Mg2MoAs2F (P-6m2) was studied in r2SCAN (remark: doubtful: it includes the strain energy of another functional's geometry), where its E_form equals -0.98 eV/atom.

YLuO3 (P3m1) was studied in revTPSS, where its electron effective mass equals 0.44 m_0.

NaMgHBr2 (Pmmm) was studied in PW91, where its electron effective mass equals 0.38 m_0.

Bi2Fe2Ni2O9 (P21/c) was studied in PBE+U, where its E_form equals -1.38 eV/atom.

Within PBE, Co2Cu2AlGaAs2 (Pm) (+2.4% (100) biaxial strain, out-of-plane dimension fixed) is found to have a calculated VBM–CBM gap of 0.00 eV.

Within PET-OMat-S (machine-learned potential), IrAl5 (R-3c) (+1.6% biaxial strain in the (0001) plane, other dimensions held) is found to have an energy relative to the unstrained structure of 6.628 meV per atom and an average in-plane stress (tensile positive) of 4.108 GPa.

Within PBE+D3(BJ)-ATM, LiScS2 (R-3m) ((0001) in-plane biaxial strain of -1%) is found to have a calculated VBM–CBM gap of 1.29 eV.

Within PET-MAD-S 1.6 (machine-learned potential), Pb2SnS2Se (Imm2) is found to have an E_form of -0.60 eV/atom.

Sn3GeS2Se6 (P-3m1) was studied in PET-OMat-S+D3(BJ) (machine-learned potential) (remark: without LO-TO splitting), where its highest-frequency Γ mode without LO–TO splitting equals 327 cm^-1.

Zr3N2 (R-3c) ((10-10) in-plane biaxial strain of -0.5%) was studied in PBEsol, where its electronic DOS in a window of about ±0.2 eV centered on the Fermi energy equals 0.408 states/eV per atom, its energy relative to the unstrained structure equals 1.033 meV per atom and its average in-plane stress (tensile positive) equals -2.134 GPa.

SrNbO2S (P4/mmm) was studied in MACE-MPA-0 (machine-learned potential) (remark: without LO-TO splitting), where its highest-frequency Γ mode without LO–TO splitting equals 419 cm^-1.

GeHfO3 (Amm2) (at 9 GPa) was studied in PBE, where its volume equals 13.4 Å^3/atom.

Ru5Rh (P-6m2) was studied in SevenNet-0 (machine-learned potential), where its volume equals 14.0 Å^3/atom.

NbOCl3 (P-421m) was studied in rev-vdW-DF2 (remark: doubtful), where its reciprocal of the direction-averaged inverse hole effective mass equals 2.245 m_0.

WPb2 (P6222) was studied in PET-MAD-S 1.6 (machine-learned potential), where its volume equals 22.2 Å^3/atom.

Within PBE, CdHg4SSe4 (Imm2) is found to have a volume of 29.8 Å^3/atom.

famatinite-type Ga0.75Al0.25As (uniaxial strain ε = +1% along [100]) was studied in PBEsol, where its electron effective mass equals 0.05 m_0.

BiScAl2O6 (I-42m) was studied in PBE, where its calculated VBM–CBM gap equals 2.74 eV.

ordered Mg0.5Hg0.5S (R3m) was studied in LDA, where its single-crystal elastic constant C13 equals 45.21 GPa, its single-crystal elastic constant C33 equals 91.99 GPa and its single-crystal elastic constant C44 equals 14.44 GPa.

Within HSE06@PBE, LiBiTe2 (R3m) is found to have a calculated direct gap E_g,dir of 1.775 eV.

Within PBEsol, Sc2Ga2Al3N7 (Cm) ((001) in-plane biaxial strain of -3.6%) is found to have a calculated direct gap E_g,dir of 2.319 eV.

Within PW91, Nb8Al2C3N3 (P-3m1) (remark: doubtful: it includes the strain energy of another functional's geometry) is found to have an E_form of -0.76 eV/atom.

Zn2SnGeO6 (R3) ((0001) in-plane biaxial strain of +3%) was studied in rigid-ion Morse (force field), where its volume equals 10.6 Å^3/atom.

Within PBE, CuPt-ordered In0.5Ga0.5As (R3m) (+4.5% (0001) biaxial strain, out-of-plane dimension fixed) (remark: without LO-TO splitting) is found to have a highest-frequency Γ mode without LO–TO splitting of 225 cm^-1.